First-principles data

[GGA-PBEsol] Al3Cu2 [R-3m]: density = 4.961 g/cm³, mean distance to the nearest neighbour = 2.556 Å, lattice constant a = 2.803 Å, lattice constant c = 30.70 Å, mean distance from the Cu site to its 12 nearest neighbours = 2.683 Å
[GGA-PBEsol] La3AlP [Pm-3m]: density = 4.721 g/cm³, mean distance to the nearest neighbour = 2.981 Å, lattice constant a = 5.507 Å, mean distance from the P site to its 6 nearest neighbours = 2.753 Å
[rev-vdW-DF2] SnGeBi2S5 [R3m]: density = 5.684 g/cm³, mean distance to the nearest neighbour = 2.709 Å, lattice constant a = 3.965 Å, lattice constant c = 49.54 Å, mean distance from the S site to its first shell of neighbours = 2.821 Å
[GGA-PBEsol] ordered Li0.25Cs0.75Br0.25I0.25Cl0.5 [P4/mmm]: density = 3.328 g/cm³, mean distance to the nearest neighbour = 3.354 Å, lattice constant a = 7.129 Å, lattice constant c = 6.708 Å, mean distance from the Li site to its 6 nearest neighbours = 3.494 Å
[GGA-PBEsol] TiCdO2Te [P4/mmm]: density = 6.159 g/cm³, mean distance to the nearest neighbour = 2.262 Å, lattice constant a = 3.881 Å, lattice constant c = 5.725 Å, mean distance from the Te site to its 6 nearest neighbours = 2.784 Å
[r²SCAN] TaSiGe2 [P-4m2]: density = 6.345 g/cm³, mean distance to the nearest neighbour = 2.442 Å, lattice constant a = 3.924 Å, lattice constant c = 24.08 Å, mean distance from the Ta site to its 4 nearest neighbours = 2.537 Å
[GGA-PBEsol] VSn2 [P6222]: density = 8.376 g/cm³, mean distance to the nearest neighbour = 2.850 Å, lattice constant a = 5.213 Å, lattice constant c = 7.288 Å, mean distance from the Sn site to its 10 nearest neighbours = 2.950 Å
[GGA-PBE] RuNi [P4/mmm]: density = 10.72 g/cm³, mean distance to the nearest neighbour = 2.589 Å, lattice constant a = 2.589 Å, lattice constant c = 3.693 Å, mean distance from the Ru site to its 12 nearest neighbours = 2.597 Å
[PBE+D3(BJ)] Ba3B [P63/mcm]: density = 3.777 g/cm³, mean distance to the nearest neighbour = 2.952 Å, lattice constant a = 7.725 Å, lattice constant c = 7.194 Å, mean distance from the B site to its 6 nearest neighbours = 2.952 Å
[GGA-PBE] Ta2CrMoP4 [Pm] (remark: doubtful): density = 8.810 g/cm³, mean distance to the nearest neighbour = 2.440 Å, lattice constant a = 5.729 Å, lattice constant b = 3.313 Å, lattice constant c = 6.294 Å, β of the conventional cell = 90.21 °
[GGA-PBE] ordered Al0.5Ga0.5As [Ima2]: density = 4.328 g/cm³, mean distance to the nearest neighbour = 2.483 Å, lattice constant a = 8.118 Å, lattice constant b = 8.117 Å, lattice constant c = 11.48 Å
[GGA-PBE] InB2AlN4 [P3m1]: density = 4.835 g/cm³, mean distance to the nearest neighbour = 1.695 Å, lattice constant a = 2.952 Å, lattice constant c = 9.989 Å, mean distance from the B site to its 4 nearest neighbours = 1.720 Å